DFT results

1. orthorhombic Nb₃O₈Zr (Cmmm, orthorhombic): DFT (LDA) V/N 11.7 A^3/atom
2. CaF2-type Ga₂Pt: DFT-PBEsol elastic constant C44 29.63 GPa, Hill-averaged Poisson ratio 0.416, polycrystalline longitudinal sound velocity 3.930 km s⁻¹, transverse wave speed cT in a polycrystalline solid 1.490 km s⁻¹, θD from elastic constants 194.3 K